First-principles data

When HfWRe2N6 (Amm2) is calculated with DFT (r2SCAN), the formation energy is -0.77 eV/atom. When BeCu₂O₃ (Pmmn, #59) is calculated with r2SCAN+U+rVV10 (remark: without LO-TO splitting), the highest zone-center phonon is 936 cm-1. When NdTlSe₂ (R-3m, #166) is calculated with r2SCAN+rVV10 (remark: 4f moments left out), the magnetic moment is 0.00 μB/atom. When Ag2CdGeTe2Se2 (C2) is calculated with DFT (r2SCAN), the calculated Kane energy of the transition across the least direct gap is 1.71 eV. We ran hybrid DFT (HSE06) on BeSiTe₂ (R3m, #160) and found that its calculated band gap is 0.00 eV. When ZrBa₂SbO₆ (R3, #146) is calculated with DFT (r2SCAN), the volume is 15.1 Å³/atom. We ran hybrid DFT (HSE06) on IrRhSe₃ (R-3, #148) and found that its calculated least direct gap is 1.04 eV. We ran DFT (r2SCAN) on YCo2Si2 (I4/mmm) and found that its resistivity at 300 K is 12.1 μΩ cm.